TaVMoRu (space group P4mm, tetragonal); TASK (remark: doubtful: the average over energy may be far from the value at the Fermi level itself, and can even change the other way); N(E) within ~0.4 eV of E_F: 0.495 states/eV per atom
rock salt manganese mononitride, Bi at the Mn position, 1 of 16 replaced; LDA (remark: not the ground state); N(E) within ~0.4 eV of E_F: 0.654 states/eV per atom; spin polarisation near the Fermi level: 1.31 %; largest single-site spin moment (m_max): 3.006 Bohr magnetons
Ti3TaWC5 (space group R3m, rhombohedral); r2SCAN+SOC; N(E) within ~0.4 eV of E_F: 0.285 states/eV per atom
Hf6ZrN7 (space group C2/m, monoclinic); HSE06; N(E) within ~0.4 eV of E_F: 0.267 states/eV per atom
CuIn (space group P4/mmm, tetragonal); AM05; N(E) within ~0.4 eV of E_F: 0.339 states/eV per atom
nickel(II) sulfide (space group P42/mmc, tetragonal); r2SCAN+rVV10; N(E) within ~0.4 eV of E_F: 0.468 states/eV per atom
Ta4Al5 (space group I4/mmm), neutral Al vacancy (next to 8 Al and 4 Ta), 27-atom cell; r2SCAN+SOC; N(E) within ~0.4 eV of E_F: 0.379 states/eV per atom
Ti2Co3Ge (space group P63/mmc, hexagonal), Al at the Ge position, 1 of 6 replaced; PBEsol; N(E) within ~0.4 eV of E_F: 1.167 states/eV per atom
Sc6S5 (space group C2/m); PBEsol; N(E) within ~0.4 eV of E_F: 0.484 states/eV per atom; Hill-averaged shear modulus G_H: 52.45 GPa; polycrystalline Young's modulus (Hill): 133.4 GPa; ν_H: 0.272; polycrystalline longitudinal elastic wave velocity v_l: 6.820 km s⁻¹; transverse wave speed c_T in a polycrystalline solid: 3.819 km s⁻¹
TiTaAlC (space group P-6m2, hexagonal), Mn at the Ti position, 1 of 8 replaced; v2-sregTM; N(E) within ~0.4 eV of E_F: 0.362 states/eV per atom; spin polarisation near the Fermi level: 2.86 %; total magnetization of the cell: 2.155 Bohr magnetons; largest single-site spin moment (m_max): 2.492 Bohr magnetons
Ca2RuZn3 (space group R-3m, rhombohedral); optB86b-vdW; N(E) within ~0.4 eV of E_F: 0.522 states/eV per atom
IrNi2CuAl4 (space group Pmm2, orthorhombic); r2SCAN; N(E) within ~0.4 eV of E_F: 0.311 states/eV per atom
Y2NiGe3 (space group P6/mmm, hexagonal); SCAN+rVV10; N(E) within ~0.4 eV of E_F: 0.351 states/eV per atom
V2Al3 (space group C2/m), Ge substituting for Al (14-fold site), 16.7% Ge; optPBE-vdW (remark: doubtful: the average over energy may be far from the value at the Fermi level itself, and can even change the other way); N(E) within ~0.4 eV of E_F: 0.544 states/eV per atom
Ba4In2O (space group P21/m); HSE06; N(E) within ~0.4 eV of E_F: 0.615 states/eV per atom
AuInSn (space group P42/mmc, tetragonal), Al at the Sn position, 1 of 8 replaced; HSE06; N(E) within ~0.4 eV of E_F: 0.316 states/eV per atom